First-principles data

Within HSE06, the Mg<sub>Si</sub>-N<sub>O</sub> complex in low quartz (silica) (charge +1, spin 1, about C1 symmetry, nucleus: O with 1 Si at 1.57 Å and 1 Mg at 1.84 Å, 2.86 Å from the atom with the most spin) is found to have a ¹⁷O principal hyperfine coupling constant (smallest in magnitude) of 0.32 MHz, a ¹⁷O HFC principal value A<sub>ii</sub> (second largest in magnitude) of 0.60 MHz, an oxygen-17 hyperfine interaction tensor eigenvalue farthest from zero of -4.12 MHz and a core spin-polarisation contribution to A<sub>iso</sub>(¹⁷O) of 1.07 MHz.
Ru(10-11) with adsorbed CH<sub>3</sub>OH was studied in rev-vdW-DF2 (remark: this method missed its lab check on binding energies), where its adsorption free energy in the harmonic approximation at 200 °C and 10 Pa equals 0.35 eV, its adsorption free energy in the harmonic approximation at 300 °C and 10 Pa equals 0.58 eV and its adsorption free energy in the harmonic approximation at 400 °C and 10 Pa equals 0.81 eV.